When FeSb(P2O7)2 (Pna21) is calculated with r2SCAN+U, the Fe-site μ_spin magnitude (incl. SOC) is 4.10 μ_B. When Sr3PtAg3 (C2/m) is calculated with r2SCAN, the Sr 4d partial density of states at the Fermi level per eV per Sr atom is 0.48, the Pt 5d partial density of states at the Fermi level per eV per Pt atom is 0.17 and the Ag 4d partial density of states at the Fermi level per eV per Ag atom is 0.029. When AlTi2VO6 (P1) is calculated with r2SCAN+U, the energy above hull (E_hull) is 37 meV atom⁻¹ and the ρ is 4.48 g/cm^3. We ran r2SCAN on NdOs4P12 (Im-3) and found that its B0 is 188 GPa. When Cu3AsO4 (P-43m) is calculated with r2SCAN, the number of electrons in occupied 2p states per O atom is 5.0 and the occupied O 2p band centre relative to EF is -6.29 eV. We ran r2SCAN+U on Ba2MnO4 (Pnma) and found that its B0 is 71 GPa. When Ca3Pd8Cu (R3m) is calculated with r2SCAN, the Ca 3d partial density of states at the Fermi level per eV per Ca atom is 0.15, the Pd 4d partial density of states at the Fermi level per eV per Pd atom is 0.57 and the Cu 3d partial density of states at the Fermi level per eV per Cu atom is 0.064. When Co3Mn3Ti2O16 (Cm) is calculated with r2SCAN+U shifted to the HSE06 gap, the index of refraction at 589 nm for light polarized 22° from the c-axis is 2.71, the refractive index at 589 nm for light polarized along b is 2.93 and the n (λ = 589 nm, E at 23° to a) is 2.95. When chalcopyrite AgInSe2 is calculated with r2SCAN+rVV10 shifted to the HSE06 gap, the calculated absorption edge offset above Eg is 0.10 eV, the direct absorption onset at α = 10 μm⁻¹ is 2.28 eV, the direct optical absorption coefficient α at λ = 589 nm is 8.4 per μm and the theoretical maximum power conversion efficiency of a 0.5 μm thick solar cell from direct absorption is 28.1 %. When Nb2Ni2Rh (P4/mbm) is calculated with r2SCAN, the L* value is 78, the redness (a*) is 0.00, the CIE 1976 b* coordinate is -5 and the chroma (C*ab) is 5. When Ti3Cu2Zn3 (Immm) is calculated with r2SCAN, the formation energy from the elements is -0.19 eV per atom. When Rb3AcPu2S6 (C2/m) is calculated with r2SCAN+rVV10, the formation energy from the elements is -2.02 eV per atom. We ran r2SCAN on AgCu2O4 (P-1) and found that its B0 is 70 GPa. When C22H20N2O8 (P-1) is calculated with r2SCAN+rVV10, the average Bader volume of C is 9.1 Å^3, the average Bader volume of H is 4.6 Å^3, the average Bader volume of O is 17.9 Å^3 and the average Bader volume of N is 12.2 Å^3. We ran r2SCAN on YCoNi (P-6m2) and found that its net magnetic moment μ is 0.00 Bohr magnetons per atom. We ran r2SCAN+U+rVV10 on RbBiCuCl6 (C2) and found that its energy above hull (E_hull) is 53 meV atom⁻¹, its ρ is 3.44 g/cm^3 and its DFT+SOC formation energy is -1.196 eV per atom. We ran r2SCAN+rVV10 shifted to the HSE06 gap on CsVPS5 (P-1) and found that its calculated absorption edge offset above Eg is 0.10 eV, its direct absorption onset at α = 10 μm⁻¹ is 1.69 eV, its direct optical absorption coefficient α at λ = 589 nm is 3.3 per μm and its theoretical maximum power conversion efficiency of a 0.5 μm thick solar cell from direct absorption is 27.8 %. When AgP3S6 (P2/c) is calculated with r2SCAN+rVV10, the energy above hull (E_hull) is 44 meV atom⁻¹, the atomization energy per atom is 3.42 eV per atom and the ρ is 3.02 g/cm^3. We ran r2SCAN on Zn3BeO4 (I-42m) and found that its effective mass of conduction electrons within the a–b plane is 0.29 m_e and its conduction-band effective mass along c is 0.30 m_e. When HgSn2Bi2 (C2/m) is calculated with r2SCAN+rVV10 (remark: metallic, and in good metals electrons carry most of the heat), the ratio of bulk to shear moduli (K/G) is 2.79, the longitudinal sound velocity is 2.69 km s⁻¹, the shear wave velocity is 1.32 km s⁻¹, the mean sound velocity vm is 1.49 km s⁻¹, the T_Debye is 145 K and the amorphous limit of the lattice thermal conductivity is 0.32 W m-1 K-1. We ran r2SCAN on BaRh2P2 (I4/mmm) and found that its average Bader volume of Ba is 25.7 Å^3, its average Bader volume of Rh is 16.9 Å^3 and its average Bader volume of P is 19.8 Å^3. When YAg2Al2 (I4/mmm) is calculated with r2SCAN, the formation energy from the elements is -0.31 eV per atom. When LiYSe2 (R-3m) is calculated with r2SCAN, the number of electrons in occupied 4d states per Y atom is 1.8, the number of electrons in occupied 4p states per Se atom is 4.9 and the mean energy of the filled selenium 4p states measured from the valence band edge is -1.86 eV. We ran r2SCAN on Mg2AgAu2 (P4/mbm) and found that its B0 is 82 GPa. We ran r2SCAN on TlC4O2F2 (P-1) and found that its hole effective mass along a direction 4° from [1−10] is 1.7 m_e, its hole effective mass at 12 degrees from the direction perpendicular to the ab plane is 8.1 m_e and its valence-band hole effective mass at an angle of 31° to the reciprocal axis a* is 11 m_e. When CuSe2 (Pnnm) is calculated with r2SCAN, the B0 is 73 GPa. When MnFe3 (P63/mmc) is calculated with r2SCAN, the Fermi-level density of states is 0.86 per eV per atom. When Mg2VO3(PO4) (Cm) is calculated with r2SCAN, the main component Vzz of the EFG tensor at Mg is -1.53 ×10²¹ V/m², the ηQ(Mg) is 0.61, the magnitude of the Mg quadrupole coupling constant is 7.38 MHz, the maximum magnesium nuclear quadrupole resonance (NQR) frequency is 2.08 MHz, the main component Vzz of the EFG tensor at V is 8.79 ×10²¹ V/m² and the ηQ(V) is 0.35. We ran r2SCAN on LaNi4Sb2 (P42/mnm) and found that its L* value is 75, its redness (a*) is 1, its CIE 1976 b* coordinate is 5 and its chroma (C*ab) is 5. We ran r2SCAN on Co3Si4 (C2/m) and found that its number of electrons in occupied 3d states per Co atom is 8.0, its occupied Co 3d band centre relative to EF is -2.21 eV, its number of electrons in occupied 3p states per Si atom is 2.7 and its occupied Si 3p band centre relative to EF is -4.25 eV. We ran r2SCAN on SrGa4Al3 (P4/mmm) and found that its plasma frequency ωp is 6.08 eV, its Fermi velocity vF (rms) is 11.2 ×10⁵ m/s, its product of resistivity and mean free path is 16.2 ×10⁻¹⁶ Ω m², its ωp,min is 2.87 eV, its maximum plasma frequency is 7.17 eV and its resistivity–mean free path product along the best axis is 12.1 ×10⁻¹⁶ Ω m². When CaRhZn (Pnma) is calculated with r2SCAN, the nearest-neighbour bond length d(Rh–Zn) is 2.54 Å and the nearest-neighbour bond length d(Ca–Rh) is 2.99 Å.